First-principles data

Crystal, Case, Method, Remark, Apparent activation energy relative to the separated reactants [eV], Energy barrier with respect to the adsorbed state [eV]
amorphous SiO2 with 4.1×10¹⁴ OH/cm², "reaction [C5H9O2]* + Ru(EtCp)2 → EtCp* + [C5H9O2]Ru(EtCp) (Ru(EtCp)2 = bis(ethylcyclopentadienyl)ruthenium) at a full inhibitor layer of pivalic acid (bound by tBuCOOH + OH* → C5H9O2* + H2O; 2.8 per nm²), 1.45 nm² cell", r2SCAN+rVV10, "not checked against measurements; from a constrained structure, not a true saddle; one patch of a glass that a learned potential made; the slab has a lower form", 4.06, 4.72